First-principles data

Q: What does r2SCAN+D3(BJ) give for 3R-S2W (R3m) (under biaxial strain of +4.5% in the (0001) plane)?
A: The lattice strain Δd/d0 of the (0001) planes is -2.228 %.

Task: estimate the DFT (r2SCAN) result for Sc3N2 (P-3m1) (+0.5% biaxial strain in the (0001) plane).
Answer: lattice strain Δd/d0 of the (0001) planes -0.183 %

Q: What does DFT (r2SCAN) give for Al2NP (R3m) (under biaxial strain of -4.5% in the (0001) plane)?
A: The lattice strain Δd/d0 of the (0001) planes is 2.090 %.

Task: estimate the hybrid DFT (HSE06) result for AgI6InNaY (R3) (under biaxial strain of -2% in the (0001) plane).
Answer: lattice strain Δd/d0 of the (0001) planes 2.284 %

Q: What does r2SCAN+D3(BJ) give for PSi (R-3m) (under biaxial strain of +2% in the (0001) plane)?
A: The lattice strain Δd/d0 of the (0001) planes is -0.951 %.

Q: What does DFT (r2SCAN) give for O3Te (R-3c) (under biaxial strain of +1.2% in the (0001) plane)?
A: The lattice strain Δd/d0 of the (0001) planes is -0.722 %.

Task: estimate the r2SCAN+D3(BJ) result for S3Se3Sn2V (R3) (under biaxial strain of -1.2% in the (0001) plane).
Answer: lattice strain Δd/d0 of the (0001) planes 1.054 %

Q: What does DFT (r2SCAN) give for MgCdSSe (P3m1) (+3% biaxial strain in the (0001) plane)?
A: The lattice strain Δd/d0 of the (0001) planes is -2.865 %.

Task: estimate the DFT (r2SCAN) result for Ba2CdO6Te (R-3) (under biaxial strain of +1.2% in the (0001) plane).
Answer: lattice strain Δd/d0 of the (0001) planes -0.969 %

Q: What does hybrid DFT (HSE06) give for CsF6GeLi (P312) (under biaxial strain of +1.5% in the (0001) plane)?
A: The lattice strain Δd/d0 of the (0001) planes is -0.944 %.

Q: What does hybrid DFT (HSE06) give for ordered PbGeS0.5Te1.5 (R3m) (under biaxial strain of +2.4% in the (0001) plane)?
A: The lattice strain Δd/d0 of the (0001) planes is -2.570 %.

Q: What does DFT (r2SCAN) give for GaAlN2 (R3m) (-1% biaxial strain in the (0001) plane)?
A: The lattice strain Δd/d0 of the (0001) planes is 0.385 %.